DFT results

Task: estimate the rev-vdW-DF2 result for ordered W0.5Mo0.5S2 (P-6m2).
Answer: cell volume per atom 18 Å³/atom

Q: What does PBE give for Ti3W4 (Fmmm) (+1.6% uniaxial strain along [001], other dimensions held)?
A: The mean nearest-neighbour (NN) spacing is 2.753 Å, the minimum distance from Ti to its nearest neighbors is 2.765 Å and the distance from titanium to the furthest atom in its first coordination sphere is 3.422 Å.

Q: What does MACE-MPA-0 (machine-learned potential) give for Pb3TiO5 (I4/mcm)?
A: The formation enthalpy is -1.8 eV/atom.

Task: estimate the PBE result for AuYO2 (P3m1) (on the lattice of AuBiO2).
Answer: near-Fermi-level density of states (DOS, window half-width ≈ 0.2 eV) 0.314 states/eV per atom and average Fermi velocity 2.032 10⁵ m/s